Simulation summary

With PET-OMAD-S (machine-learned potential), we obtain for GaInPAs (No. 160) a lowest optical phonon at the zone centre (negative if imaginary) of 51.50 cm⁻¹.
With MACE-MPA-0 (machine-learned potential), we obtain for Sn₂SrCaO₆ (No. 121) a lowest optical phonon at the zone centre (negative if imaginary) of -136.7 cm⁻¹.
Calculations on Mo₂W₂S₃Te₅ (No. 6) with PET-MAD-S 1.6+D3(BJ) (machine-learned potential) yield a lowest optical phonon at the zone centre (negative if imaginary) of 15.40 cm⁻¹.
Calculations on TiZrSr₂O₆ (No. 225) with GGA-PBEsol yield a lowest optical phonon at the zone centre (negative if imaginary) of -145.7 cm⁻¹.
Calculations on wurtzite CdSe (No. 186) with RPBE+D3 yield a lowest optical phonon at the zone centre (negative if imaginary) of 25.90 cm⁻¹.
With PET-OMAD-S (machine-learned potential), we obtain for InBSi (No. 194) a lowest optical phonon at the zone centre (negative if imaginary) of -47.38 cm⁻¹.
Calculations on CuPt-ordered AlGaAs₂ (No. 160) (+3% uniaxial strain along [1-100], other dimensions held) with GFN1-xTB (tight binding) yield a lowest optical phonon at the zone centre (negative if imaginary) of 45.45 cm⁻¹.
With GGA-PBE, we obtain for Zn₂CdTe₃ (No. 156) (-2% uniaxial strain along [1-100]) a lowest optical phonon at the zone centre (negative if imaginary) of 30.45 cm⁻¹.
Calculations on SnGe (No. 12) (+0.75% biaxial strain in the (001) plane) with GGA-PBEsol yield a lowest optical phonon at the zone centre (negative if imaginary) of 44.31 cm⁻¹.
Calculations on InAuSb2 (P3m1) (on the lattice of InGaSb2) with PET-OMAD-S (machine-learned potential) yield a lowest optical phonon at the zone centre (negative if imaginary) of 26.57 cm⁻¹.
With GGA-PBEsol, we obtain for Mg₄Se₃Te (No. 156) a lowest optical phonon at the zone centre (negative if imaginary) of 32.72 cm⁻¹, a mean electronic relative permittivity of 5.013 and a long-wavelength refractive index (mean over directions) of 2.239.
With PET-MAD-S 1.6 (machine-learned potential), we obtain for Y₂Sc₅N₇ (No. 166) a lowest optical phonon at the zone centre (negative if imaginary) of 83.70 cm⁻¹.